| crystal | symmetry | method | volume per atom [Å³ per atom] |
|---|---|---|---|
| CoIr2Ni3GeSi5 | Pmm2 | r²SCAN | 12.3 |